Computed values

LiAgCo2O4(0001) slab (P63/mmc), spin-restricted; r²SCAN+U; surface energy γ: 1.21 J m-2
Cs4GaAlBi4(210) slab (Pnma); r2SCAN meta-GGA; surface energy γ: 0.16 J m-2